Calculated properties

| crystal | space group | case | method | remark | result |
|---|---|---|---|---|---|
| Co₈Pd | I4/mmm, #139 | +3% biaxial strain in the (001) plane | SevenNet-0 (machine-learned potential) | - | lowest Γ-point phonon frequency excluding acoustic modes (imaginary reported as negative) 89.47 cm-1 |
| La3AlO | Pm-3m | - | PET-OMAD-S (machine-learned potential) | - | lowest Γ-point phonon frequency excluding acoustic modes (imaginary reported as negative) 54.03 cm-1 |
| PbMgCa | P4/nmm, #129 | at 2 GPa | HSE06 hybrid DFT | - | lowest Γ-point phonon frequency excluding acoustic modes (imaginary reported as negative) 57.85 cm-1 |
| CN₆O | Pnma, #62 | at 2 GPa | HSE06+D3(BJ) | - | lowest Γ-point phonon frequency excluding acoustic modes (imaginary reported as negative) 30.94 cm-1 |
| Zn₂RhV₅ | P4̄m2, #115 | - | MACE-MPA-0 (machine-learned potential) | - | lowest Γ-point phonon frequency excluding acoustic modes (imaginary reported as negative) 80.25 cm-1 |
| AlIn₃As₃Sb | Pmm2, #25 | at 1.5 GPa | r2SCAN meta-GGA | - | lowest Γ-point phonon frequency excluding acoustic modes (imaginary reported as negative) 39.73 cm-1 |
| MnSi₄ | Im3̄m, #229 | - | r2SCAN meta-GGA | doubtful | lowest Γ-point phonon frequency excluding acoustic modes (imaginary reported as negative) -81.57 cm-1 |
| HgZn4SSe4 | R3m | - | Stillinger-Weber (force field) | - | lowest Γ-point phonon frequency excluding acoustic modes (imaginary reported as negative) 36.41 cm-1 |
| B₆Sb₅P | P31m, #157 | +3% shear strain between [11-20] and [0001] | DFT (PBEsol) | - | lowest Γ-point phonon frequency excluding acoustic modes (imaginary reported as negative) 97.53 cm-1 |
| Sn₄CuNi | P4/mmm, #123 | +3.6% shear strain between [110] and [001] | DFT (PBEsol) | - | lowest Γ-point phonon frequency excluding acoustic modes (imaginary reported as negative) 59.93 cm-1 |
| GaNi₂Mg | P4/mmm, #123 | - | HISS | doubtful: it relaxed to a cell whose proportions differ from the given one's by over 8% | lowest Γ-point phonon frequency excluding acoustic modes (imaginary reported as negative) 102.4 cm-1 |
| ZnCu₂SiS₄ | Pc, #7 | - | PET-OMat-S (machine-learned potential) | - | lowest Γ-point phonon frequency excluding acoustic modes (imaginary reported as negative) 65.11 cm-1 |
| shirokshinite (Mg₂NaKSi₄O₁₀F₂) | - | -4.5% uniaxial strain along [100] | DFT (PBEsol) | - | lowest Γ-point phonon frequency excluding acoustic modes (imaginary reported as negative) 73.16 cm-1; average electronic part of the relative permittivity 2.498; directionally averaged long-wavelength refractive index 1.581 |
| Si₅C | P3m1, #156 | at 2 GPa | MACE-MPA-0 (machine-learned potential) | - | lowest Γ-point phonon frequency excluding acoustic modes (imaginary reported as negative) 92.65 cm-1 |
| AlRuTi | P6̄2m, #189 | - | DFT (PBEsol) | - | lowest Γ-point phonon frequency excluding acoustic modes (imaginary reported as negative) 81.02 cm-1 |
| Cr₂HfSiC₄ | P3m1, #156 | - | HSE06 hybrid DFT | - | lowest Γ-point phonon frequency excluding acoustic modes (imaginary reported as negative) 81.85 cm-1 |